Within HSE06, a gallium dopant on a cadmium site (next to 4 Te) in ordered Cd0.4Zn0.6S0.4Te0.6 in Cm (substituted fraction x = 1/6) (remark: doubtful) is found to have a net spin moment of the cell of 0.500 μB and a largest spin moment on one atom of 0.121 μB. Within r2SCAN+D3(BJ), a tellurium dopant on a bromine site in PtCl2Br2 in P-1 (substituted fraction x = 1/14) is found to have a net spin moment of the cell of 0.999 μB and a largest spin moment on one atom of 0.504 μB. A carbon dopant on a nitrogen site in H4FeNBr3 in P63 (substituted fraction x = 1/4) was studied in r2SCAN, where its net spin moment of the cell equals 17 μB and its largest spin moment on one atom equals 3.769 μB. A neutral Si vacancy (site 1 of 2) in LuSi2NbO8 in I-4 (60-atom cell) was studied in WC, where its net spin moment of the cell equals 4 μB and its largest spin moment on one atom equals 0.695 μB. Within r2SCAN+D4, a neutral vacant rubidium site in CsRbHgTe in F-43m (32-atom supercell) is found to have a net spin moment of the cell of 1 μB and a largest spin moment on one atom of 0.201 μB. Within r2SCAN+rVV10, an oxygen dopant on a fluorine site in cubic FeZrF6 (dopant: O, 16.7%) is found to have a net spin moment of the cell of 5 μB and a largest spin moment on one atom of 4.222 μB. Within mBEEF, Li substituting for Mg (site 1 of 5) in Mg5Zn3O8 in P3m1 (1 in 15) is found to have a net spin moment of the cell of 1 μB and a largest spin moment on one atom of 0.119 μB. Cl substituting for O (3-fold site) in Mn5O8 in R-3m (1 in 16) was studied in HSE06, where its net spin moment of the cell equals 39 μB and its largest spin moment on one atom equals 4.233 μB. Bi substituting for Se (site 2 of 2) in RbKLi2Se2 in P4mm (1 in 8) was studied in LDA, where its net spin moment of the cell equals 0.999 μB and its largest spin moment on one atom equals 0.316 μB. Within AM05, a silver dopant on a zinc site in Sr2ZnTeO6 in C2/m (substituted fraction x = 1/4) is found to have a net spin moment of the cell of 0.999 μB and a largest spin moment on one atom of 0.411 μB. Within r2SCAN, an iridium dopant on a ruthenium site in Y3RuO7 in C2221 (substituted fraction x = 1/4) (remark: not the ground state) is found to have a net spin moment of the cell of 9 μB and a largest spin moment on one atom of 1.783 μB. Within r2SCAN+rVV10, an iron dopant on a silver site in AgNCO in Cmcm (substituted fraction x = 1/8) is found to have a net spin moment of the cell of 3 μB and a largest spin moment on one atom of 2.855 μB. A phosphorus dopant on a titanium site in anatase (titanium dioxide) (substituted fraction x = 1/10) was studied in HSE06 (remark: doubtful), where its net spin moment of the cell equals 0.500 μB and its largest spin moment on one atom equals 0.102 μB. A gallium dopant on a tin site (next to 3 S and 3 Te) in ordered Pb2SnS1.5Te1.5 in P3m1 (substituted fraction x = 1/6) was studied in PBEsol (remark: doubtful: the moment doesn't fit the electron count, so bands are partly filled on this k-mesh), where its net spin moment of the cell equals 0.656 μB and its largest spin moment on one atom equals 0.045 μB. Within r2SCAN+rVV10, a molybdenum dopant on a hafnium site in CdI2-type hafnium diselenide (substituted fraction x = 1/9) is found to have a net spin moment of the cell of 2.047 μB and a largest spin moment on one atom of 1.683 μB. An antimony dopant on a germanium site (site 1 of 2) in YGe2NbO8 in I-4m2 (substituted fraction x = 1/6) was studied in PBEsol (remark: doubtful), where its net spin moment of the cell equals 0.108 μB and its largest spin moment on one atom equals 0.022 μB. A neutral vacant silicon site (12-fold site) in TiCo6Si5 in P2/m (48-atom supercell) was studied in HSE06 (remark: doubtful), where its net spin moment of the cell equals 21.46 μB. Cd substituting for In (site 1 of 2) in ZnIn2GeO6 in R3 (1 in 8) was studied in DSH, where its net spin moment of the cell equals 1 μB. Within OFR2, a tantalum dopant on an indium site in wurtzite indium arsenide (substituted fraction x = 1/18) (remark: doubtful: the moment doesn't fit the electron count, so bands are partly filled on this k-mesh) is found to have a net spin moment of the cell of 1.75 μB and a largest spin moment on one atom of 0.974 μB. Neutral hydrogen at an interstitial site in lithium peroxide (LiO) in P42/mnm (32-atom supercell) was studied in AM05 (remark: doubtful), where its net spin moment of the cell equals 0.000 μB and its largest spin moment on one atom equals 0.000 μB. Within rVV10, a neutral vacant copper site in CuI2O6 in P21/m (36-atom supercell) is found to have a net spin moment of the cell of 1 μB and a largest spin moment on one atom of 0.669 μB. A neutral vacant cobalt site in Ca2CoCuN2 in Pmmm (24-atom supercell) was studied in r2SCAN, where its net spin moment of the cell equals 2.973 μB and its largest spin moment on one atom equals 2.109 μB. Within r2SCAN+rVV10, a neutral vacant cesium site in Cs2SrMnBr6 in P-3m1 (30-atom supercell) is found to have a net spin moment of the cell of 14 μB and a largest spin moment on one atom of 4.409 μB. Within r2SCAN+rVV10, Cu substituting for Ca in CaMnF6 in R-3 (1 in 4) is found to have a net spin moment of the cell of 13 μB and a largest spin moment on one atom of 2.561 μB.